elementary step (CH3)2NNH2* + * → CH3N(CH2)NH2* + H* on Rh(111) | rev-vdW-DF2 (remark: this method missed its lab check) | activation barrier from the adsorbed reactant 0.70 eV | energy of the transition state relative to the gas-phase reactant -1.01 eV
amorphous oxide with a metal composition of In:Ga:Zn = 3:1:2, O atom (neighbours Ga at 1.88 Å (which has 4 O), Zn at 1.94 Å (4 O), In at 2.13 Å (5 O), In at 2.39 Å (6 O)), defect-free, quenched sample 5 | LAK ΔSCF on r²SCAN geometries (remark: not checked against measurements; a learned potential made the glass) | core-level O 1s binding-energy shift (relative to its element's mean in the defect-free film) 0.16 eV
180° DW on (21-30) in wurtzite-type InN, an IDB* with a kink every 2½ cells, whose step moves those kinks, at +2% biaxial strain across the polar axis | r²SCAN+rVV10 (remark: this method missed its lab check; one structure has almost no gap) | expansion across the wall 7 pm
Mo (space group Im-3m), Sn on Mo's site at the 1/2⟨111⟩ edge dislocation, Burgers vector 1/2⟨111⟩, line along ⟨112⟩, glide plane (110), one defect per 7.7 Å of line | RPBE on PBEsol geometries (remark: the same calculation in r2SCAN missed its lab check in other metals) | binding energy to the dislocation (positive if they attract) 1.12 eV
gas-phase silyl group transfer between SiH3N(CH3)2 and SiHCl3 producing SiH3SiCl3 and HN(CH3)2 | PBE0-D3(BJ)//ωB97X-D3(BJ) (remark: not checked against measurements; DFT didn't confirm the whole path) | transition-state enthalpy at 298 K (relative to the separated reactants, singlet path, step 1 of 2) 109.0 kJ/mol
gas-phase dissociation InF3(NCMe)⁺ → InF3⁺ + MeCN, NCMe: acetonitrile | ωB97M-V//ωB97X-D3(BJ) (remark: not checked against measurements) | dissociation energy at 0 K 2.75 eV
free-standing ZrO2 slab (parent phase: polar orthorhombic Pca21, orientation: (111), cation layers: 5), polar axis c, with 1 × (O replaced by 2 Cl) on each face per 46 Å² cell | r²SCAN+rVV10 (remark: not checked against measurements; includes the effect of the field from its faces' net charge; it may have no barrier to the lower form; only metastable) | excess stress per face along the cell's 7.17 Å edge (positive if tensile) 0.59 N/m | excess stress per face perpendicular to the cell's 7.17 Å edge (positive if tensile) 2.16 N/m | magnitude of the shear excess stress per face along the cell's 7.17 Å edge 0.10 N/m
O interstitial in 4:1:1 (In:Ga:Zn) amorphous In-Ga-Zn oxide, at a site where it rests at charge 0 as a peroxide ion, with O bonded to In at 2.32 Å, In at 2.35 Å, Zn at 2.49 Å, and O bonded to In at 2.24 Å, In at 2.27 Å, In at 2.62 Å, Fermi level at the conduction band minimum, against ½O2 | DD-PBE0 (remark: a learned potential made the glass; not checked against measurements, and a related check on crystals missed; one site in one model; includes a lasting rearrangement of the glass) | formation energy (charge 0) 0.51 eV | formation energy (charge -2) -1.32 eV
ionizing electron–Y(SiH3)Cl2 collision producing YCl2 + SiH3⁺ + 2e in the gas phase | PBE0-D3(BJ)//ωB97X-D3(BJ) (remark: not checked against measurements) | thermochemical threshold energy at 0 K 10.62 eV
Cu3Al (space group #59), free-standing 0.21 nm thick (100) film, with the a axis shorter than b, 1 atomic layer, 300 K, current along [001] | PBEsol on rescaled r²SCAN geometries (remark: not checked against measurements) | ballistic conductance per width (Fermi level shifted by -0.2 eV) 3.84 G₀/nm | ballistic conductance per width (Fermi level shifted by -0.1 eV) 4.01 G₀/nm | ballistic conductance per width (Fermi level shifted by +0.1 eV) 4.30 G₀/nm | ballistic conductance per width (Fermi level shifted by +0.2 eV) 4.36 G₀/nm
bimolecular gas-phase abstraction step SiH3 + SnCl2 → SiH3Cl + SnCl | transition-state theory with Eckart tunneling on PBE0-D3(BJ)//ωB97X-D3(BJ) (remark: overstated, as the saddle lies below the reactants) | log10 of the rate constant in cm³ molecule⁻¹ s⁻¹ (100 °C, high-pressure limit) -9.4 | log10 of the rate constant in cm³ molecule⁻¹ s⁻¹ (200 °C, high-pressure limit) -9.5 | log10 of the rate constant in cm³ molecule⁻¹ s⁻¹ (300 °C, high-pressure limit) -10.0 | log10 of the rate constant in cm³ molecule⁻¹ s⁻¹ (400 °C, high-pressure limit) -10.4
the gas-phase ion-pair formation e⁻ + Mg(iPr)Cl → MgCl⁻ + iPr⁺ + e⁻ | ωB97M-V//ωB97X-D3(BJ) (remark: not checked against measurements) | thermochemical threshold energy at 0 K 7.86 eV
α-quartz silica, gold interstitial (Au(i)), charge +1 | r²SCAN (remark: such values missed their lab check) | initial-state O 1s binding-energy shift from the perfect crystal (mean over 2 atoms 2.1 Å from the defect's centre) 2.47 eV | initial-state O 1s binding-energy shift from the perfect crystal (mean over 2 atoms 2.7 Å from the defect's centre, the lower in value of 2 sorts there) 1.10 eV | initial-state O 1s binding-energy shift from the perfect crystal (mean over 2 atoms 2.7 Å from the defect's centre, the higher in value of 2 sorts there) 1.17 eV | initial-state O 1s binding-energy shift from the perfect crystal (mean over 2 atoms 3.2 Å from the defect's centre) 0.85 eV | initial-state O 1s binding-energy shift from the perfect crystal (one atom 3.5 Å from the defect's centre) 0.78 eV
Si-H cleavage by OH⁻(aq) in Si(OH)F2-H, 3 further explicit waters, etchant at 1 mol/L, associative path | PBE0-D3(BJ)/SMD//B3LYP-D4 (remark: this method missed its lab check) | Gibbs energy of the product complex relative to the separated reactants (25 °C) -124.8 kJ/mol
ZB gallium arsenide, gallium–arsenic divacancy (VGa–VAs), charge +1, spin 1/2, about Cs symmetry, nucleus: As with 4 Ga at 2.45 to 2.47 Å, 4.06 Å from the atom with the most spin | r²SCAN on HSE06 geometries (remark: sensitive to the k-mesh; rough, as it's sensitive to the k-mesh) | quadrupole coupling eQVzz/h of ⁷⁵As 9.36 MHz
transition state of the gas-phase ligand exchange SiH3N(CH3)2 + Al(C2H5)3 → SiH2(CH2CH3)(N(CH3)2) + AlH(C2H5)2, singlet path | ωB97X-D3(BJ) | magnitude of the imaginary frequency 141 cm-1 | Si-Al distance (additional bond between the two reactants) 2.61 Å | Si-Al Mayer bond order (additional bond between the two reactants) 0.28 | total Hirshfeld charge on the first reactant's atoms -0.02 e
bare Cu(111), surface Cu atom (bonded to 9 Cu, and to C of the adsorbate; 0.1 Å above the adsorbate-free surface's top heavy atom; one of 3 alike) beside intact adsorbed CH3, coverage 1.14 per nm² | RPBE ΔSCF on r²SCAN+rVV10 geometries | core-level Cu 2p3/2 binding energy (from the Fermi level, calibrated to one measured line) 932.65 eV | core-level Cu 2p3/2 binding-energy shift (relative to the substrate's own line) -0.16 eV
rhodium aluminide (RhAl) (space group #221), free-standing 0.74 nm thick (100) film, 5 atomic layers, both faces Al-terminated | RPBE on rescaled r²SCAN geometries (remark: functionals differ widely on its moments) | density of states at the Fermi level 0.737 states/(eV atom)
indium-doped germanium (Fd-3m) with a substitutional dopant concentration of 2.0×10²⁰ cm⁻³ (0.463 at.%), periodic array of neutral dopants, at the undoped r2SCAN lattice | r²SCAN | mean linear lattice strain if the cell were freed 0.073 % | linear lattice strain per dopant density 3.61 Å³
Ru (space group P63/mmc), cleavage through a sheet of Ca on Ru sites in the (0001) plane, 3.95 Ca per nm² or 1 per 4 primitive cells of the plane, neutral cell, cut between atomic planes 2.13 Å apart | r²SCAN | rigid separation energy (at a rigid opening of 2.2 Å) 4.456 J/m² | rigid separation energy (rigidly separated, far apart) 4.946 J/m²
cubic Y2O3 (space group Ia-3), vacancy of Y, charge -2, spin 1/2, on the Y site with 6 O at a mean 2.28 Å, about C1 symmetry, nucleus: O with 3 Y at 2.29 to 2.41 Å, with the most spin | r²SCAN on HSE06 geometries (remark: this charge is never the stable one) | quadrupole coupling eQVzz/h of ¹⁷O -14.2 MHz | net spin on the atom (in its Voronoi cell) 0.790 electrons
hydroxylated monoclinic HfO2(-111), with 2.3 terminal OH and 2.3 bridging OH per nm², reaction O-Hf(C5H5)(NMe2)2* + OH → O-Hf(C5H5)(NMe2)(OH)* + NMe2 (ligand's substitution by a radical; following O-H* + HfCp(NMe2)3 → O-Hf(C5H5)(NMe2)2* + HNMe2; the grafted Hf is bonded to two O of the surface), 1.31 nm² cell | HSE06-D3(BJ)//r²SCAN+rVV10 (remark: not checked against measurements) | reaction energy (from the separated reactants to the separated products) -2.09 eV
3-atom Au cluster on the Pt(111) surface, lowest form found, unreacted with the surface | GGA-PBEsol (remark: the same calculation in r2SCAN+rVV10 missed its lab check) | binding energy per atom against isolated adatoms (positive if bound) 0.20 eV | energy to detach one atom as an isolated adatom 0.38 eV | energy per atom relative to the bulk metal 0.31 eV | binding energy per atom against free atoms (positive if bound) 3.42 eV
bare CoSi2(111), ending in a Si-Co-Si trilayer, reaction H2 → H* + H*, 1.10 nm² cell | r²SCAN+rVV10 | length of the new H-Si bond in the product (shorter of two) 1.68 Å | length of the new H-Si bond in the product (longer of two) 1.68 Å
polar Pca2₁ Hf0.5Zr0.5O2 with cation-site Al and anion-site F fractions of 3.12% and 1.56% respectively, stress-free, one quasi-random Zr16Hf15AlO63F cell | r²SCAN+rVV10 (remark: not checked against measurements) | Hill bulk modulus 212 GPa | Hill shear modulus 110 GPa
O vacancy at the 180° domain wall on (100) in polar orthorhombic (Pca2₁) Hf0.5Zr0.5O2, with the tetragonal pattern kept and the polar layers in register, cations ordered in planes that alternate along c, charge +2, defect at (0.25, 0.25, 0.25) of the non-polar parent's cell, 4-fold O site, one defect per 51 Å² of wall | HSE06 on r²SCAN+rVV10 geometries (remark: not checked against measurements; the periodic cell distorts the wall's potential step; the wall slides freely from some places; the fixed cell favours places midway through a step; uncorrected for its images' field, which can attract the wall) | binding energy to the wall (positive if they attract) 0.495 eV
adsorbed H on the Cl-saturated Si(111) surface, one Cl per surface Si atom, coverage 0.87 per nm² | r²SCAN+rVV10 (remark: not checked against measurements; at best metastable, as a reacted form is lower in r2SCAN+rVV10; a bond of the surface opens) | adsorption energy (negative if bound) -0.55 eV | adsorption energy (against half a free H2 molecule) 1.79 eV
B-doped wurtzite AlN with B on 16.7% of cation sites, (0001) film at 0% biaxial strain, one quasi-random Al40B8N48 cell, uniform polarization reversal through the layered hexagonal structure | GGA-PBEsol | spontaneous polarization (half the charge switched along c) 142.2 μC/cm²
twinned bicrystal of MnP-type NiSi with hydrogen in the interstices of its (110) twin boundary, 2.94 solute atoms per nm² | PBEsol + Landauer transport (remark: the same calculation in r2SCAN missed its lab check on pure metals' clean boundaries) | specific resistance added to the clean boundary's 0.030 fΩ m² | specific resistance 1.18 fΩ m² | mean electron reflection probability 42.1 % | Landauer conductance per area 0.3571 ×10¹⁵ S/m²
solid Ru(tfac)2(CO)2, molecular crystal, space group P-1, 2 formula units per primitive cell, an ordered model of a disordered crystal | PBE0-D4//rev-vdW-DF2 (remark: the same calculation in rev-vdW-DF2 missed its lab check on differences between like compounds; melting and decomposition are ignored; this method overstates metal-organics' vapor pressures, on average over tenfold) | log10 of the vapor pressure in Pa (0 °C) 0.0 | log10 of the vapor pressure in Pa (25 °C) 1.5 | log10 of the vapor pressure in Pa (50 °C) 2.8 | log10 of the vapor pressure in Pa (100 °C) 4.8 | sublimation temperature at a vapor pressure of 1 Torr 309 K
the gas-phase reaction SiHCl3 + NH3 → SiCl3(NH2) + H2 | PBE0-D3(BJ) | magnitude of the transition state's imaginary frequency 1476 cm-1 | N-H distance in the transition state (breaking bond) 1.281 Å | Si-H distance in the transition state (breaking bond) 1.746 Å | H-H distance in the transition state (forming bond) 1.060 Å | Si-N distance in the transition state (forming bond) 1.835 Å
elementary step Al(CH2CHCH2)I* → Al(CH2CHCH2)* + I* at the Al/Co-terminated (110) surface of CoAl | harmonic transition-state theory on optB88-vdW//rev-vdW-DF2 (remark: the same calculation in rev-vdW-DF2 missed its lab check on barriers) | log10 of the forward rate constant in s⁻¹ (200 °C) 11.2 | log10 of the forward rate constant in s⁻¹ (300 °C) 11.4 | log10 of the forward rate constant in s⁻¹ (400 °C) 11.5 | log10 of the backward rate constant in s⁻¹ (300 °C, per site at unit coverages) 8.4